First-principles data

Q: What does r²SCAN+D3(BJ) give for Sb2S2Te (R-3m, No. 166) (+0.75% biaxial strain in the (0001) plane)?
A: The strain energy is 0.874 meV atom⁻¹ and the mean in-plane stress σ_∥ (positive = tensile) is 0.714 GPa.

Task: estimate the PBEsol result for chalcopyrite CdGeP2 (-1% biaxial strain in the (001) plane).
Answer: lowest optical phonon frequency at Γ (imaginary shown as negative) 59.40 1/cm

Q: What does PET-OMat-S+D3(BJ) (machine-learned potential) give for MgZnHfO4 (Imma)?
A: The G_VRH is 70.80 GPa, the Young's modulus (Voigt–Reuss–Hill average) is 183.1 GPa, the Poisson's ratio (Voigt–Reuss–Hill average) is 0.293, the polycrystalline longitudinal elastic wave velocity v_l is 5.993 km/s, the polycrystalline transverse sound velocity is 3.244 km/s and the elastic Debye temperature θ_D is 474.6 K.

Task: estimate the PET-MAD-S 1.6 (machine-learned potential) result for Mg2ZnPb3Se3Te3 (P31m, No. 157).
Answer: lowest optical phonon frequency at Γ (imaginary shown as negative) 39.62 1/cm